DFT results

According to r²SCAN, CsBrF₆ (R3̄m, #166) (uniaxial strain ε = -3% along [0001]) has an average electron effective mass of 2.04 m_0.
At the AM05 level, L10 NbIr (uniaxial strain ε = +2% along [001]) (remark: doubtful) shows a total energy per atom referenced to zero strain of 5.842 meV/atom.
At the HSE06 level, NaHf₂N₃ (sodium hafnium nitride) (P3̄m1, #164) shows a mean atomic volume of 12.5 Å3/atom.
At the MACE-MPA-0 (machine-learned potential) level, MnFeCoNi (I-4m2) shows a Voigt–Reuss–Hill shear modulus of 75.65 GPa, a polycrystalline Young's modulus (Hill) of 189.6 GPa, a second-order elastic constant C11 of 175.7 GPa, a second-order elastic constant C12 of 70.46 GPa, a second-order elastic constant C13 of 123.1 GPa and a second-order elastic constant C33 of 211.2 GPa. Measurements on MnFeCoNi (Fm-3m) find a shear modulus of 77 GPa (polycrystal).
At the r²SCAN level, Cu₈Ge (copper germanide) (I4/mmm, #139) ((001)-plane biaxial strain: -0.5%) shows an a of 7.577 Å, a cell length c of 3.708 Å, a mass density of 9.065 g/cm^3, a nearest-neighbor distance averaged over all atoms of 2.508 Å, a smallest first-neighbour distance of germanium of 2.542 Å and a longest Ge bond length in the first coordination shell of 2.585 Å.
At the PBEsol level, HfVO₄ (hafnium vanadium oxide) (I4̄m2, #119) shows a density of states within about 0.2 eV of the Fermi energy of 0.551 states/eV per atom, a degree of spin polarisation around E_F of 94.72 % and a largest on-site spin moment of 0.809 Bohr magnetons.
According to TPSS, the Ca-Y compound Ca₃Y (P4/mmm, #123) (remark: doubtful: it includes the strain energy of another functional's geometry) has a formation energy from the elements of 0.10 eV atom⁻¹.
According to PBEsol, L12 PtNi₃ (ferromagnetic (111) planes stacked antiferromagnetically) has a mean atomic volume of 11.5 Å3/atom.
At the LAK level, Sr₆TaS₈ (strontium tantalum sulfide) (Fm3̄m, #225) (remark: doubtful: it includes the strain energy of another functional's geometry) shows a formation energy from the elements of -2.15 eV atom⁻¹.
According to r²SCAN, Al2B3As3Sb2 (Imm2) (+2% uniaxial strain along [010]) has a longest Al bond length in the first coordination shell of 2.582 Å and a mean transverse normal strain of -0.467 %.
At the LDA level, the Ta-Cu compound Ta₂Cu₃ (P4/nmm, #129) shows a formation energy from the elements of 0.08 eV atom⁻¹.
At the TASK level, ScSF (Pmmn, #59) (remark: doubtful) shows an average electron effective mass of 1.51 m_0.
According to PBEsol, EuMg5 (P6/mmm) has an a of 6.044 Å, a cell length c of 4.984 Å, a mass density of 2.881 g/cm^3, a nearest-neighbor distance averaged over all atoms of 3.107 Å and a minimum distance from Mg to any other atom of 3.022 Å. In experiments on EuMg5 (P63/mmc), the density is 2.7 g/cm³ (X-ray density, X-ray diffraction).
At the LDA level, CrAu3 (I4/mmm) shows a mean atomic volume of 15.8 Å3/atom.
According to HSE06, Cu₄In₂Al₂S₆TeSe (P1, #1) (under 0.5 GPa) has a calculated minimum direct band gap of 1.851 eV.
According to PBEsol, the Au-Cu compound Au₄Cu₃ (I4/mmm, #139) has a mean atomic volume of 14.6 Å3/atom.